{"compound": "C8H12Br2N5ORe", "space_group": "P-1", "method": "r2SCAN+rVV10", "average volume of rhenium atoms by Bader partitioning [Å³]": 13.0, "average volume of carbon atoms by Bader partitioning [Å³]": 10.2, "average volume of oxygen atoms by Bader partitioning [Å³]": 16.2, "average volume of nitrogen atoms by Bader partitioning [Å³]": 17.0, "average volume of hydrogen atoms by Bader partitioning [Å³]": 6.2, "average volume of bromine atoms by Bader partitioning [Å³]": 38.9}
{"compound": "orthorhombic Sc6Mg2Co", "space_group": "Amm2", "method": "DFT (r2SCAN)", "mean atomic volume [A^3/atom]": 22.9}
{"compound": "triclinic C8H7CoNO5", "space_group": "P-1", "method": "hybrid DFT (HSE06)", "calculated energy gap [eV]": 3.58}
{"compound": "orthorhombic SrLaInO4", "space_group": "Pca21", "method": "DFT (r2SCAN)", "electron occupation of the 5d subshell per lanthanum atom": 1.2, "VBM-referenced center of mass of the occupied La 5d partial DOS [eV]": -1.97, "electron occupation of the 4f subshell per lanthanum atom": 0.2, "VBM-referenced center of mass of the occupied La 4f partial DOS [eV]": -1.21, "electron occupation of the 5s subshell per indium atom": 0.5, "VBM-referenced center of mass of the occupied In 5s partial DOS [eV]": -4.71}